TiNbTaSi6 in P2, No. 3 was studied in BEEF-vdW, where its E_f equals -0.52 eV atom⁻¹.